DFT results

Formula & Space group & Method & Result \\
\hline
Pb$_{3}$ZnSSe$_{3}$ & Cm, monoclinic & GGA-PBEsol & computed band gap 0.73 eV \\
C$_{4}$S$_{6}$ & P2$_{1}$/c, monoclinic & r2SCAN+D3(BJ) & computed smallest direct gap 1.709 eV \\
C8H4Cr2Te8P2 & Cmce & HSE & computed smallest direct gap 1.026 eV; hole mass (harmonic mean over directions) 1.718 m_e \\
ordered MgSnP$_{1.5}$As$_{0.5}$ & C2, monoclinic & r²SCAN & volume 25.6 Å³ per atom \\